DFT results

With DFT (PBEsol), we obtain for intermetallic ZrTi2AlIn2 (I4/mmm, tetragonal) a bulk modulus B_0 of 110 GPa.

Calculations on WRuPtNi (I-4m2) with DFT (r2SCAN) yield a mean atomic volume of 13.7 Å^3/atom.

With r2SCAN+rVV10, we obtain for Ni5SbTe2 (I4/mmm, tetragonal) (under 2 GPa) a density of states within about 0.2 eV of the Fermi energy of 0.661 states/eV per atom.

Calculations on Sr3PdAs4 (strontium palladium arsenide) (Immm, orthorhombic) (biaxial ε_∥ = -1.2%, (001) plane) with HSE12s yield a mean atomic volume of 26.8 Å^3/atom.